DFT results

Task: estimate the MACE-MPA-0 (machine-learned potential) result for a (10-10)-oriented surface of PdNi intermetallic (R-3m) (d_slab = 3.8 Å).
Answer: surface energy σ 1.64 J/m2

Task: estimate the DFT-PBEsol result for a (111)-oriented surface of antifluorite Mg2Sn (d_slab = 11.7 Å).
Answer: surface energy σ 0.51 J/m2

Q: What does r2SCAN+D4 give for a (10-10)-oriented surface of hcp Sr (d_slab = 3.6 Å) (remark: doubtful: it includes the strain energy of another functional's geometry)?
A: The surface energy σ is 0.42 J/m2.

Q: What does DFT-PBE give for a (010)-oriented surface of hafnium titanium nitride (HfTi2N3) (Immm) (d_slab = 4.4 Å)?
A: The surface energy σ is 1.38 J/m2.

Q: What does PET-OMat-S (machine-learned potential) give for a (110)-oriented surface of zinc-blende GaN (F-43m) (d_slab = 9.6 Å)?
A: The surface energy σ is 1.74 J/m2.

Task: estimate the PET-OMat-S (machine-learned potential) result for the (110) surface of CsCl-type RuSi (Pm-3m) (8.2 Å film).
Answer: surface energy σ 1.56 J/m2

Task: estimate the rigid-ion Morse (force field) result for a (100)-oriented surface of magnesium zinc oxide (Mg5ZnO6) (C2/m) (d_slab = 9.0 Å).
Answer: surface energy σ 2.00 J/m2

Task: estimate the MACE-MPA-0 (machine-learned potential) result for the (100) surface of NbGa3 (I4/mmm) (9.4 Å film).
Answer: surface energy σ 1.47 J/m2

Q: What does DFT-r2SCAN give for a (001)-oriented surface of hafnium tantalum germanide (HfTa2Ge6) (C222) (d_slab = 6.8 Å)?
A: The surface energy σ is 1.99 J/m2.

Q: What does DFT (LDA) give for a (110)-oriented surface of zinc-blende BAs (d_slab = 8.5 Å)?
A: The surface energy σ is 1.89 J/m2.

Q: What does DFT-r2SCAN give for a (010)-oriented surface of PdAuSn8 intermetallic (C222) (d_slab = 11.8 Å) (remark: doubtful: it includes the strain energy of another functional's geometry)?
A: The surface energy σ is 0.36 J/m2.

Q: What does DFT-PBEsol give for the (100) surface of GaAlP2 (P-4m2) (17.5 Å film) (remark: doubtful: it includes the strain energy of another functional's geometry)?
A: The surface energy σ is 0.94 J/m2.

Task: estimate the DFT-PBEsol result for a (110)-oriented surface of fct FePt (d_slab = 3.8 Å).
Answer: surface energy σ 2.48 J/m2

Task: estimate the DFT-PBE result for the (010) surface of KLiAu2S2 (Amm2) (8.8 Å film) (remark: doubtful: the cells may differ in a second way, such as a distortion that only some of them made, so their differences needn't come from the stated change).
Answer: surface energy σ 0.05 J/m2

Task: estimate the DFT-PBEsol result for a (010)-oriented surface of PtNiGeSi (P21/m) (d_slab = 7.1 Å).
Answer: surface energy σ 1.69 J/m2

Q: What does DFT-PBEsol give for a (110)-oriented surface of anatase TiO2 (d_slab = 4.0 Å)?
A: The surface energy σ is 1.59 J/m2.
Measurements on TiO2 (anatase, I41/amd) find a mean surface energy of 0.7 J/m².

Task: estimate the DFT-PBE result for the (010) surface of Ta2AsP (Imm2) (8.5 Å film) (remark: doubtful: it includes the strain energy of another functional's geometry).
Answer: surface energy σ 2.65 J/m2

Q: What does DFT (LDA) give for the (001) surface of CuS (Cmcm) (13.2 Å film)?
A: The surface energy σ is 0.85 J/m2.

Task: estimate the PET-OMAD-S (machine-learned potential) result for a (110)-oriented surface of L10 PtZn (P4/mmm) (d_slab = 14.2 Å).
Answer: surface energy σ 1.70 J/m2

Task: estimate the PET-OMat-S (machine-learned potential) result for a (010)-oriented surface of CoFe intermetallic (P21/m) (d_slab = 9.9 Å).
Answer: surface energy σ 2.34 J/m2

Q: What does DFT-r2SCAN give for a (110)-oriented surface of orthorhombic AgInS2 (d_slab = 10.6 Å)?
A: The surface energy σ is 0.53 J/m2.

Task: estimate the CHGNet 0.3.0 (machine-learned potential) result for a (010)-oriented surface of ordered Sc0.75Al0.25N (C2/m) (d_slab = 4.6 Å).
Answer: surface energy σ 1.72 J/m2

Q: What does PET-OMat-S (machine-learned potential) give for a (11-20)-oriented surface of cadmium mercury zinc selenide (CdHgZnSe3) (P3m1) (d_slab = 8.6 Å)?
A: The surface energy σ is 0.18 J/m2.

Q: What does PET-OMat-S (machine-learned potential) give for the (0001) surface of hcp Pd (P63/mmc) (6.8 Å film)?
A: The surface energy σ is 1.20 J/m2.
Measurements on Pd (fcc, Fm-3m) find a mean surface energy of 2.1 J/m².

Q: What does RPBE give for a (001)-oriented surface of ZnP2O6 (C2/c) (d_slab = 9.5 Å)?
A: The surface energy σ is 0.88 J/m2.

Task: estimate the PET-OMat-S+D3(BJ) (machine-learned potential) result for a (11-20)-oriented surface of ordered NaCl0.5Br0.5 (R-3m) (d_slab = 4.0 Å).
Answer: surface energy σ 0.39 J/m2

Task: estimate the MACE-MPA-0 (machine-learned potential) result for the (010) surface of ZnAs (Pbca) (3.7 Å film).
Answer: surface energy σ 0.39 J/m2

Task: estimate the MACE-MPA-0 (machine-learned potential) result for a (11-20)-oriented surface of IrRh2 intermetallic (P-3m1) (d_slab = 5.4 Å).
Answer: surface energy σ 2.62 J/m2

Q: What does DFT-PBEsol give for a (11-20)-oriented surface of tungsten phosphide (WP) (P-6m2) (d_slab = 4.8 Å)?
A: The surface energy σ is 2.46 J/m2.

Q: What does PW91 give for a (11-20)-oriented surface of ordered CdS0.8Se0.2 (R3m) (d_slab = 8.3 Å) (remark: doubtful: it includes the strain energy of another functional's geometry)?
A: The surface energy σ is 0.39 J/m2.

Q: What does SevenNet-l3i5 (machine-learned potential) give for a (11-20)-oriented surface of gallium vanadium carbide (GaVC2) (P3m1) (d_slab = 5.1 Å)?
A: The surface energy σ is 1.45 J/m2.

Task: estimate the DFT-PBEsol result for a (11-20)-oriented surface of ordered Sc0.75In0.25N (R-3m) (d_slab = 8.0 Å).
Answer: surface energy σ 2.58 J/m2